First-principles data

Task: estimate the r²SCAN+rVV10 result for the reaction O-H* + WF6 → O-WF5* + HF (first ligand exchange) on a-SiO2 (4.1 OH/nm²) (cell area 1.45 nm²) (remark: one patch of a glass that a learned potential made).
Answer: equilibrium length of the product's newly created W-O bond 1.87 Å